Calculations on a complex of a F-for-O substitution and a N-for-O substitution in wurtzite zinc(II) oxide in P6_3mc, hexagonal (in its lowest form at each charge) with HSE06 (remark: its two charges lie on unlike sites or axes; not checked against measurements) yield a donor level (+/0) above Ev of 0.99 eV, a pressure coefficient of ε(+1/0) − EV of -8 meV/GPa and a linear pressure coefficient of E_CBM − ε(+1/0) of 25 meV/GPa.
With r²SCAN+rVV10, we obtain for rock salt Al0.67Sc0.33N with B on 16.7% of the cation sites (stress-free, one quasi-random Al24Sc16B8N48 cell) an effective coordination number of N of 3.3 and an average bond length of N of 1.811 Å.
With r²SCAN + a Boltzmann size-effect model, we obtain for LiIrIn2 in Fm-3m, cubic ((001) top surface, current along [110], single crystal with fully diffuse surfaces) (remark: not checked against measurements; its bulk resistivity comes from a calculation that missed its lab check) a line resistivity at 295 K (5 nm CD, aspect ratio 1) of 28.5 μΩ-cm, a line resistivity at 295 K (10 nm CD, aspect ratio 1) of 18.5 μΩ-cm and a line resistivity at 295 K (20 nm CD, aspect ratio 1) of 13.5 μΩ-cm.
Calculations on a free-standing 1.2 nm diameter [110] nanowire of RhAl in Pm-3m (36 atoms per repeat, as Al18Rh18) with r²SCAN (remark: a slightly lower magnetic state may exist) yield a DOS at EF of 0.564 states/(eV atom).
Calculations on the isolated neutral S–Xe diatomic system (lowest electronic state found, spin-unrestricted) with scalar-relativistic ωB97M-V (remark: unlike r2SCAN's) yield a number of excess majority-spin electrons at a distance of 2.6 Å of 0.00.
Calculations on MgCu4In in F-43m with r²SCAN (remark: not checked against measurements) yield an AFS (sum of spin-up and spin-down) of 35.5 Å⁻², a vF (Fermi-surface average) of 8.32 ×10⁵ m/s and a DOS at EF of 0.435 states/(eV atom).
With detailed balance with unit sticking on RPBE//rev-vdW-DF2, we obtain for TiI3 adsorbed on Al-terminated Al3Ti(110) (remark: the same calculation in rev-vdW-DF2 missed its lab check on binding energies) a log10 of the rate constant for desorption in s⁻¹ at 200 °C of -0.2, a log10 of the rate constant for desorption in s⁻¹ at 300 °C of 2.9 and a log10 of the rate constant for desorption in s⁻¹ at 400 °C of 5.0.
With PBEsol + Boltzmann transport with a constant mean free path, we obtain for Ca2MgPd2 in Immm (r2SCAN structure, axes a < b < c) (remark: the same calculation in r2SCAN missed its lab check; the mean Hall coefficient's sign depends on the scattering that is assumed) a low-field ordinary Hall constant at 295 K for a field applied along the a direction (positive if hole-like) of 1.27 ×10⁻¹⁰ m³/C, a low-field ordinary Hall constant at 295 K for a field applied along the b direction (positive if hole-like) of 1.25 ×10⁻¹⁰ m³/C, a low-field ordinary RH (295 K, H ∥ c) of 0.191 ×10⁻¹⁰ m³/C and a direction-averaged ordinary low-field Hall coefficient RH at 295 K (negative for electrons) of 0.902 ×10⁻¹⁰ m³/C.